DFT results

reaction Rh(C2H4)2(acac)* + O* → Rh(CH3C(O)CHC(CH2)O)(C2H4)2* + OH* on Rh(211), acac: acetylacetonate | harmonic transition-state theory on rev-vdW-DF2 (remark: this method missed its lab check on barriers) | log10(kf/s⁻¹) at 200 °C, per site at unit coverages: 3.9 | log10(kf/s⁻¹) at 300 °C, per site at unit coverages: 5.4 | log10(kf/s⁻¹) at 400 °C, per site at unit coverages: 6.4 | lg(k_rev/s⁻¹) at 300 °C, site-normalised, unit coverages: -8.4
the reaction Co(CH2CHCH2)(CO)2* → Co(CO)2* + CH2CHCH2* on Co(0001) | harmonic transition-state theory on r2SCAN+rVV10//rev-vdW-DF2 (remark: the same calculation in rev-vdW-DF2 missed its lab check on barriers; its magnetic state may differ from rev-vdW-DF2's) | log10 of the forward rate coefficient in s⁻¹ at 200 °C: 9.3 | log10 of the forward rate coefficient in s⁻¹ at 300 °C: 9.9 | log10 of the forward rate coefficient in s⁻¹ at 400 °C: 10.3 | lg(k_rev/s⁻¹) at 300 °C, site-normalised, unit coverages: 6.3
H loss from cyclo[C(CHCH3)CCHCHCH]* to the surface, giving cyclo[C(CHCH2)CCHCHCH]* + H*, on Ru(10-15) | harmonic transition-state theory on optB88-vdW//rev-vdW-DF2 (remark: the same calculation in rev-vdW-DF2 missed its lab check on barriers) | log10 of the forward rate coefficient in s⁻¹ at 200 °C: 8.7 | log10 of the forward rate coefficient in s⁻¹ at 300 °C: 9.4 | log10 of the forward rate coefficient in s⁻¹ at 400 °C: 9.9 | lg(k_rev/s⁻¹) at 300 °C, site-normalised, unit coverages: 3.9
the reaction CH2C* + O* → CHC* + OH* on Cu(111) | harmonic transition-state theory on RPBE//rev-vdW-DF2 | log10(kf/s⁻¹) at 200 °C, per site at unit coverages: 5.4 | log10(kf/s⁻¹) at 300 °C, per site at unit coverages: 6.7 | log10(kf/s⁻¹) at 400 °C, per site at unit coverages: 7.6 | lg(k_rev/s⁻¹) at 300 °C, site-normalised, unit coverages: 5.9
MoI* → Mo* + I* on Mo(111) | harmonic transition-state theory on rev-vdW-DF2 (remark: this method missed its lab check on barriers) | log10 of the forward rate coefficient in s⁻¹ at 200 °C: 9.7 | log10 of the forward rate coefficient in s⁻¹ at 300 °C: 10.1 | log10 of the forward rate coefficient in s⁻¹ at 400 °C: 10.4 | lg(k_rev/s⁻¹) at 300 °C, site-normalised, unit coverages: 9.2
AlBr2I(a) → AlBr2(a) + I(a) on Al3Sc(111)-Al/Sc | harmonic transition-state theory on rev-vdW-DF2 (remark: this method missed its lab check on barriers; the saddle has no imaginary mode on a rigid slab) | log10 of the forward rate coefficient in s⁻¹ at 200 °C: 11.4 | log10 of the forward rate coefficient in s⁻¹ at 300 °C: 11.6 | log10 of the forward rate coefficient in s⁻¹ at 400 °C: 11.7 | lg(k_rev/s⁻¹) at 300 °C, site-normalised, unit coverages: 10.2 | log10 γ at 300 °C, γ = reaction probability per gas-surface collision: 0.0
decomposition of SiHN(CH3)2* into SiN(CH3)2* and H* over Si/Ti-terminated TiSi2(131) in the C54 phase (lattice constants ordered a < b < c) | harmonic transition-state theory on rev-vdW-DF2 (remark: this method missed its lab check on barriers) | log10 of the forward rate coefficient in s⁻¹ at 200 °C: 8.9 | log10 of the forward rate coefficient in s⁻¹ at 300 °C: 9.8 | log10 of the forward rate coefficient in s⁻¹ at 400 °C: 10.4 | lg(k_rev/s⁻¹) at 300 °C, site-normalised, unit coverages: 9.1
the reaction CH3NH2* → CH2NH2* + H* on Ni/Si-terminated NiSi(010) (axes b < a < c) | harmonic transition-state theory on r2SCAN+rVV10//rev-vdW-DF2 (remark: the same calculation in rev-vdW-DF2 missed its lab check on barriers) | log10 of the forward rate coefficient in s⁻¹ at 200 °C: -1.3 | log10 of the forward rate coefficient in s⁻¹ at 300 °C: 1.1 | log10 of the forward rate coefficient in s⁻¹ at 400 °C: 2.8 | lg(k_rev/s⁻¹) at 300 °C, site-normalised, unit coverages: -3.9 | log10 γ at 300 °C, γ = reaction probability per gas-surface collision: -2.1
H loss from CH3CHC* to give CH2CHC* and H* on the Si-terminated (10-11) facet of hexagonal-phase MoSi2 | harmonic transition-state theory on RPBE//rev-vdW-DF2 (remark: the surface itself rearranges) | log10 of the forward rate coefficient in s⁻¹ at 200 °C: -2.3 | log10 of the forward rate coefficient in s⁻¹ at 300 °C: 0.3 | log10 of the forward rate coefficient in s⁻¹ at 400 °C: 2.2 | lg(k_rev/s⁻¹) at 300 °C, site-normalised, unit coverages: 3.0
the reaction Al(CH3CH(CH2)CH3)* + H* → Al* + CH3CH(CH3)CH3* on Al-terminated Al3Ta(110) | harmonic transition-state theory on optB88-vdW//rev-vdW-DF2 (remark: the same calculation in rev-vdW-DF2 missed its lab check on barriers; a lower minimum lies just before the saddle) | log10(kf/s⁻¹) at 200 °C, per site at unit coverages: -1.5 | log10(kf/s⁻¹) at 300 °C, per site at unit coverages: 1.1 | log10(kf/s⁻¹) at 400 °C, per site at unit coverages: 2.8
elementary step CHC* → CH* + C* on TaSi2(10-12) with Si termination | harmonic transition-state theory on r2SCAN+rVV10//rev-vdW-DF2 (remark: the same calculation in rev-vdW-DF2 missed its lab check on barriers) | log10 of the forward rate coefficient in s⁻¹ at 200 °C: 0.9 | log10 of the forward rate coefficient in s⁻¹ at 300 °C: 3.1 | log10 of the forward rate coefficient in s⁻¹ at 400 °C: 4.6
the reaction AlFI* → AlI* + F* on Al-terminated γ-TiAl(110) | harmonic transition-state theory on r2SCAN+rVV10//rev-vdW-DF2 (remark: the same calculation in rev-vdW-DF2 missed its lab check on barriers; the slab's lower magnetic state isn't used) | log10 of the forward rate coefficient in s⁻¹ at 200 °C: 6.3 | log10 of the forward rate coefficient in s⁻¹ at 300 °C: 7.5 | log10 of the forward rate coefficient in s⁻¹ at 400 °C: 8.3 | lg(k_rev/s⁻¹) at 300 °C, site-normalised, unit coverages: 10.7
breakdown of Ni(PF3)2 already adsorbed on Al/Ni-terminated NiAl(110) into Ni(PF3)* and PF3* | harmonic transition-state theory on RPBE//rev-vdW-DF2 | log10 of the forward rate coefficient in s⁻¹ at 200 °C: 6.5 | log10 of the forward rate coefficient in s⁻¹ at 300 °C: 7.6 | log10 of the forward rate coefficient in s⁻¹ at 400 °C: 8.3 | lg(k_rev/s⁻¹) at 300 °C, site-normalised, unit coverages: 9.5
AlH3Cl + TiCl3 → TiHCl3 + AlH2Cl reaction with all species adsorbed on Al-terminated Al3Ti(110) | harmonic transition-state theory on r2SCAN+rVV10//rev-vdW-DF2 (remark: the same calculation in rev-vdW-DF2 missed its lab check on barriers; may include the slab's own magnetism; the saddle is only one stage's, and another may be higher; DFT didn't follow the whole path) | log10(kf/s⁻¹) at 200 °C, per site at unit coverages: 4.6 | log10(kf/s⁻¹) at 300 °C, per site at unit coverages: 6.0 | log10(kf/s⁻¹) at 400 °C, per site at unit coverages: 7.0
elementary step MoO(NH2)Cl3* → MoOCl3* + NH2* on the Mo/N termination of β-Mo2N(001) | harmonic transition-state theory on r2SCAN+rVV10//rev-vdW-DF2 (remark: the same calculation in rev-vdW-DF2 missed its lab check on barriers) | log10 of the forward rate coefficient in s⁻¹ at 200 °C: 3.8 | log10 of the forward rate coefficient in s⁻¹ at 300 °C: 5.4 | log10 of the forward rate coefficient in s⁻¹ at 400 °C: 6.6 | lg(k_rev/s⁻¹) at 300 °C, site-normalised, unit coverages: 3.7
the reaction CH3CO* + O* → CH2CO* + OH* on Ir(111) | harmonic transition-state theory on RPBE//rev-vdW-DF2 (remark: the barrier may be too low, as DFT didn't follow the whole path) | log10(kf/s⁻¹) at 200 °C, per site at unit coverages: -1.9 | log10(kf/s⁻¹) at 300 °C, per site at unit coverages: 0.5 | log10(kf/s⁻¹) at 400 °C, per site at unit coverages: 2.2 | lg(k_rev/s⁻¹) at 300 °C, site-normalised, unit coverages: 7.3